DFT results

NaCuBi2O2S2 (P-4m2) was studied in rev-vdW-DF2, where its hole mass (harmonic mean over directions) equals 0.884 m_e and its median energy of the optical transitions equals 4.073 eV. Within GGA-PBEsol, spinel zinc gallate (Fd-3m) is found to have a hole mass (harmonic mean over directions) of 1.620 m_e. rubidium magnesium cadmium phosphide (RbMg3CdP3) (Pmm2) was studied in LDA (remark: doubtful), where its hole mass (harmonic mean over directions) equals 0.862 m_e. Si (silicon) (C2/m) (+1.2% biaxial strain in the (010) plane) was studied in GGA-PBEsol, where its hole mass (harmonic mean over directions) equals 0.243 m_e, its energy relative to the unstrained cell equals 3.485 meV/atom and its mean in-plane stress, positive in tension equals 2.212 GPa. As measured, unstrained Si (phase not stated) has a hole mass of 0.16 m_e (smallest effective mass). strontium aluminum gallium selenide (Sr2Al3GaSe8) (Pm) was studied in optB86b-vdW, where its hole mass (harmonic mean over directions) equals 0.703 m_e. Within HSE06, Ba2Si3O8 (P21) (remark: doubtful) is found to have a hole mass (harmonic mean over directions) of 5.136 m_e. AgCdSbS4 (P1) was studied in r²SCAN, where its hole mass (harmonic mean over directions) equals 3.912 m_e and its energy relative to the I-4 order equals 81.16 meV/atom. Ga5AlP2As4 (Pmm2) (+5.4% shear strain between [010] and [001]) was studied in optB88-vdW, where its hole mass (harmonic mean over directions) equals 0.146 m_e.